Simulation summary

We ran rev-vdW-DF2 + harmonic transition-state theory on outward migration of atomic fluorine at the silicon-terminated (111) surface of CoSi$_2$ (2.0 fluorine atoms per square nanometer, reaching the best surface site from the best buried site no deeper than 2.58 Å) (remark: not checked against measurements; the thin clean slab is slightly more stable with its upper planes slid; the saddle leads to a state with a displaced host atom) and found that its log₁₀(k/s⁻¹) at 200 °C is 3.2, its log₁₀(k/s⁻¹) at 300 °C is 4.9 and its log₁₀(k/s⁻¹) at 400 °C is 6.1. We ran harmonic transition-state theory on rev-vdW-DF2 on the dissociation of Ta(CH$_3$C(CH$_2$)(CH$_3$)N)* into Ta* and CH$_3$C(CH$_2$)(CH$_3$)N* on Al-terminated Al$_3$Ta(110) (remark: this method missed its lab check on barriers; the surface itself rearranges) and found that its base-10 logarithm of the forward reaction rate constant in s⁻¹ at 200 °C is -9.0, its base-10 logarithm of the forward reaction rate constant in s⁻¹ at 300 °C is -5.2, its base-10 logarithm of the forward reaction rate constant in s⁻¹ at 400 °C is -2.5 and its log10(k$_{rev}$/s⁻¹) at 300 °C, per site at unit coverages is 3.9. When cyclic CH(O)CH$_2$CH$_2$CHCHCH adsorbed on the Ru(0001) surface is calculated with rev-vdW-DF2, the Bader net charge Q$_{ads}$ is -0.75 e, the Δφ on adsorption at 1.02 nm² per adsorbate is -0.96 eV and the highest-frequency harmonic mode of the adsorbate is 3010 cm⁻¹. We ran HISS on an N vacancy close to the Si$_3$N$_4$/GaN interface for the two polar orientations of GaN (amorphous Si$_3$N$_4$ on GaN(000$\bar{1}$) (N face), interface no. 2, 1.4 Å from the interface into the Si$_3$N$_4$, site with 3 Si nearest neighbours) (remark: one site in one model; not converged with the cell's size; the same calculation in HSE06 missed its lab check) and found that its defect effective U parameter centered on charge state 0 is -1.07 eV.